Calculated properties

A rhodium-on-iridium substitution (next to 12 Ir) in CuIr$_{3}$ (P4/mmm) (16.7% Rh) was studied in PBEsol+DMFT, where its largest lasting magnetic moment of any d shell in the paramagnetic regime equals 0.089 μ_B and its maximum equal-time d-shell moment equals 1.302 μ_B.

L10 PtFe was studied in PBEsol+DMFT, where its largest lasting magnetic moment of any d shell in the paramagnetic regime equals 2.660 μ_B and its maximum equal-time d-shell moment equals 2.866 μ_B.

Within PBEsol+DMFT, the (100) facet of FeMn$_{3}$ (I4/mmm) (3.5 Å film) is found to have a largest lasting magnetic moment of any d shell in the paramagnetic regime of 3.818 μ_B and a maximum equal-time d-shell moment of 3.914 μ_B.

The (100) facet of Ni$_{4}$CoRh$_{4}$ (I4/mmm) (7.6 Å film) was studied in PBEsol+DMFT, where its largest lasting magnetic moment of any d shell in the paramagnetic regime equals 1.057 μ_B, its maximum equal-time d-shell moment equals 1.724 μ_B and its m*/m$_{band}$ equals 2.031.

Within PBEsol+DMFT, the (001) surface of Ni3P (Cmcm) (6.6 Å film) is found to have a largest lasting magnetic moment of any d shell in the paramagnetic regime of 0.084 μ_B, a maximum equal-time d-shell moment of 1.001 μ_B and a m*/m$_{band}$ of 1.437.

The (110) facet of NiIrO$_{4}$ (I4$_{1}$md) (6.6 Å film) was studied in PBEsol+DMFT, where its largest lasting magnetic moment of any d shell in the paramagnetic regime equals 0.638 μ_B, its maximum equal-time d-shell moment equals 1.420 μ_B and its m*/m$_{band}$ equals 1.321.

The (010) surface of PtNi2Cu3 (Cm) (3.9 Å film) was studied in PBEsol+DMFT, where its largest lasting magnetic moment of any d shell in the paramagnetic regime equals 0.764 μ_B, its maximum equal-time d-shell moment equals 1.039 μ_B and its m*/m$_{band}$ equals 3.010.

The (0001) surface of TiPt2Al4 (R-3m) (13.8 Å film) was studied in PBEsol+DMFT, where its largest lasting magnetic moment of any d shell in the paramagnetic regime equals 0.541 μ_B, its maximum equal-time d-shell moment equals 1.721 μ_B and its m*/m$_{band}$ equals 1.395.

TiBr2I (Cmcm) was studied in PBEsol+DMFT, where its largest lasting magnetic moment of any d shell in the paramagnetic regime equals 0.597 μ_B, its maximum equal-time d-shell moment equals 1.480 μ_B and its m*/m$_{band}$ equals 1.624.

As substituting for Ge in CrCoGe (P63/mmc) (1 in 12) was studied in PBEsol+DMFT, where its largest lasting magnetic moment of any d shell in the paramagnetic regime equals 2.264 μ_B and its maximum equal-time d-shell moment equals 2.851 μ_B.

A magnesium-on-nickel substitution (site 3 of 3) in Ni$_{5}$Ba$_{6}$O$_{15}$ (R32) (1 in 5) was studied in PBEsol+DMFT, where its largest lasting magnetic moment of any d shell in the paramagnetic regime equals 0.046 μ_B and its maximum equal-time d-shell moment equals 1.203 μ_B.

Within PBEsol+DMFT, a germanium-on-manganese substitution (next to 4 Co and 4 Mn) in AlCoMn$_{2}$ (F$\bar{4}$3m) (1 in 16) is found to have a largest lasting magnetic moment of any d shell in the paramagnetic regime of 3.243 μ_B and a maximum equal-time d-shell moment of 3.478 μ_B.

Within PBEsol+DMFT, a niobium-on-tungsten substitution (next to 6 Te) in V$_{2}$W$_{2}$S$_{5}$Te$_{3}$ (P3m1) (1 in 6) is found to have a largest lasting magnetic moment of any d shell in the paramagnetic regime of 0.609 μ_B and a maximum equal-time d-shell moment of 1.909 μ_B.

A chlorine-on-oxygen substitution (site 1 of 2) in TaFeMg$_{2}$O$_{6}$ (R3) (16.7% Cl) was studied in PBEsol+DMFT (remark: not the ground state), where its largest lasting magnetic moment of any d shell in the paramagnetic regime equals 3.852 μ_B and its maximum equal-time d-shell moment equals 3.873 μ_B.

Within PBEsol+DMFT, the (100) facet of NiLaSiN (P4/nmm) (5.7 Å film) is found to have a largest lasting magnetic moment of any d shell in the paramagnetic regime of 0.065 μ_B, a maximum equal-time d-shell moment of 0.990 μ_B and a m*/m$_{band}$ of 1.147.

Within PBEsol+DMFT, a neutral Cr vacancy in TaCrGaC (P-6m2) (32-atom cell) is found to have a largest lasting magnetic moment of any d shell in the paramagnetic regime of 0.753 μ_B and a maximum equal-time d-shell moment of 2.102 μ_B.

Within PBEsol+DMFT, the (10$\bar{1}$0) facet of Ni$_{5}$Ir (P$\bar{6}$2m) (3.8 Å film) is found to have a largest lasting magnetic moment of any d shell in the paramagnetic regime of 0.632 μ_B, a maximum equal-time d-shell moment of 1.060 μ_B and a m*/m$_{band}$ of 3.037.

V substituting for W in hR24-WB3 (R-3m) (25% V) was studied in PBEsol+DMFT, where its largest lasting magnetic moment of any d shell in the paramagnetic regime equals 0.073 μ_B and its maximum equal-time d-shell moment equals 1.742 μ_B.

Within PBEsol+DMFT, Y substituting for Ru in RuAl2 (Fddd) (1 in 8) is found to have a largest lasting magnetic moment of any d shell in the paramagnetic regime of 0.086 μ_B and a maximum equal-time d-shell moment of 1.436 μ_B.

Within PBEsol+DMFT, Mn$_{6}$V$_{5}$Ge (Cmmm) is found to have a largest lasting magnetic moment of any d shell in the paramagnetic regime of 0.449 μ_B, a maximum equal-time d-shell moment of 2.086 μ_B and a m*/m$_{band}$ of 1.556.

Within PBEsol+DMFT, orthorhombic TiGdO$_{3}$ is found to have a largest lasting magnetic moment of any d shell in the paramagnetic regime of 0.668 μ_B, a maximum equal-time d-shell moment of 1.349 μ_B and a m*/m$_{band}$ of 2.754.

Ni$_{3}$Sr (R$\bar{3}$m) was studied in PBEsol+DMFT, where its largest lasting magnetic moment of any d shell in the paramagnetic regime equals 0.292 μ_B, its maximum equal-time d-shell moment equals 0.979 μ_B and its m*/m$_{band}$ equals 2.059.

Within PBEsol+DMFT, Pt$_{2}$Ni$_{4}$Al$_{9}$ (R3) is found to have a largest lasting magnetic moment of any d shell in the paramagnetic regime of 0.020 μ_B, a maximum equal-time d-shell moment of 0.946 μ_B and a m*/m$_{band}$ of 1.072.

Within PBEsol+DMFT, NiPd$_{4}$Fe$_{3}$ (I4/mmm) is found to have a largest lasting magnetic moment of any d shell in the paramagnetic regime of 2.823 μ_B and a maximum equal-time d-shell moment of 2.955 μ_B.